Simulation summary

[hybrid DFT (HSE06)] MgCuAs (space group P3m1): mean density of states in a window of roughly ±0.2 eV centred on E_F = 0.056 states/eV per atom
[DFT (r2SCAN)] WRuIr2O8 (space group Cmm2), neutral O vacancy (site 2 of 4), 24-atom cell, from the pure elements: E_form = 3.63 eV
[DFT (r2SCAN)] C5GeSi6 (space group P-4m2, #115), neutral Li_i center, 48 atoms/cell: mean density of states in a window of roughly ±0.4 eV centred on E_F = 0.086 states/eV per atom
[PET-OMat-S (machine-learned potential)] Ga6Al2N5P3 (space group Pm), C substituting for P (site 1 of 3), 1 in 6: substitution energy E_sub = 1.70 eV
[DFT-LDA] BaAu2GaGe (space group P4/nmm), (100) surface, 4.6 Å film: computed energy band gap = 0.00 eV
[DFT (PBEsol)] CrFePd2Pt4 (space group P4/mmm, #123): magnetic moment = 0.89 μB/atom
[PET-OMat-S (machine-learned potential)] Ca6FNSn2 (space group I4/mmm, #139), Sb_Sn center, substituted fraction x = 1/6: substitution energy E_sub = -0.33 eV
[HISS] AlB2-type TaB2 (space group P6/mmm): mean density of states in a window of roughly ±0.2 eV centred on E_F = 0.294 states/eV per atom, Fermi velocity averaged over the Fermi surface = 10.17 10⁵ m/s